{"formula": "NH2/NH-terminated amorphous Si3N4 (4.3 NH2/nm², 4.3 NH/nm²)", "case": "reaction N-H* + MoF6 → N-MoF5* + HF at a full inhibitor layer of acetic acid (bound by AcOH + NH2* → C2H3O2* + NH3; 4.3 per nm²), less one molecule per cell,, in-plane cell area 1.16 nm², pressure of the gas 10 Pa", "xc": "transition-state theory on rev-vdW-DF2//r2SCAN+rVV10", "remark": "not checked against measurements; its edge-sharing tetrahedra may be unusually reactive; one patch of a glass that a learned potential made; the slab has a lower form; with estimated vibrations", "Arrhenius parameter Ea for the rate constant from the adsorbed state at 400 °C [eV]": 1.16, "log10 of the surface reaction rate constant relative to the adsorbed state, k in s⁻¹, T = 400 °C": 4.6, "base-10 logarithm of the reverse rate coefficient in s⁻¹ at 400 °C": 2.7, "EA (Arrhenius) for volatile product desorption at 400 °C [eV]": 0.34, "log10 k_des (k_des in s⁻¹) for the gaseous product at 400 °C": 13.0, "log10 of the reactive uptake coefficient at 400 °C": -8.9}
{"formula": "electron-induced dipolar dissociation of gaseous GeCl3(OH) into Cl⁻ and GeCl2(OH)⁺", "xc": "CCSD(T)//ωB97X-D3(BJ)", "remark": "not checked against measurements", "thermochemical threshold at 0 K [eV]": 8.60}
{"formula": "the gas-phase dissociative ionization e⁻ + SnH2Br → SnH2⁺ (as loosely held pieces) + Br + 2 e⁻", "xc": "B2GP-PLYP-D3(BJ)//ωB97X-D3(BJ)", "remark": "not checked against measurements", "thermochemical threshold at 0 K [eV]": 9.93}
{"formula": "step MoH* + H* ⟶ H2* + Mo* on the Mo(321) slab", "xc": "harmonic transition-state theory on rev-vdW-DF2", "remark": "this method missed its lab check on barriers; probably too high; no saddle, and the path may rise further", "log10 of the forward rate constant in s⁻¹ at 200 °C, per site at unit coverages": 2.1, "log10 of the forward rate constant in s⁻¹ at 300 °C, per site at unit coverages": 4.3, "log10 of the forward rate constant in s⁻¹ at 400 °C, per site at unit coverages": 5.9, "lg(k_rev/s⁻¹) at 300 °C, site-normalised, unit coverages": 12.9}
{"formula": "hexagonal Ru", "sg": "P63/mmc, #194", "case": "tensile axis ∥ [0001], all other σij = 0", "xc": "DFT (r2SCAN)", "remark": "past the first instability in r2SCAN", "lateral strain normal to both the tensile axis and [2-1-10] at 7.5% elongation [%]": -1.4, "lateral strain normal to both the tensile axis and [2-1-10] at 10% elongation [%]": -1.7, "lateral strain normal to both the tensile axis and [2-1-10] at 12.5% elongation [%]": -2.0, "lateral strain normal to both the tensile axis and [2-1-10] at 15% elongation [%]": -2.4, "lateral strain normal to both the tensile axis and [2-1-10] at 17.5% elongation [%]": -2.8, "lateral strain normal to both the tensile axis and [2-1-10] at 20% elongation [%]": -3.2}
{"formula": "Ce-alloyed polar Pca2₁ HfO2 with Ce on 3.12% of cation sites", "case": "zero stress, one Hf31CeO64 SQS supercell, coherent switching, oxygen moving across the cation planes, Pbcm pathway", "xc": "DFT (PBEsol)", "remark": "not checked against measurements", "polarization reversal barrier [meV per formula unit]": 168.7, "energy difference between the reversed and initial states at fixed dopant positions [meV per formula unit]": -0.1, "c-axis spontaneous polarization, half the polarization change on switching [μC/cm²]": 68.4}
{"formula": "C2/m β-Ga2O3 with 8.33% Sn-for-Ga substitution (3.2×10²¹ dopants per cm³)", "case": "neutral dopants periodically arranged on Cs sites with 6-fold oxygen coordination, undoped lattice constants from r2SCAN, SOC omitted", "xc": "DFT (r2SCAN)", "remark": "the same calculation in HSE06 missed its lab check", "electron Drude effective mass [m_e]": 0.609, "bare free-carrier plasmon energy [eV]": 2.68}
{"formula": "amorphous Hf2Si2O5N2", "case": "reaction Si-O + HF → Si-F + H-O of one molecule with one Si-O bond, at one 1.63 Å bond picked as typical, with the attacked Si bonded to 1 O and 3 N, and the leaving O to 2 Si at an angle of 132° to the bond, before the molecule comes", "xc": "r2SCAN+rVV10", "remark": "a learned potential made the glass", "Bader charge on the attacked Si atom [e]": 3.12, "net Bader charge on the departing O [e]": -1.64}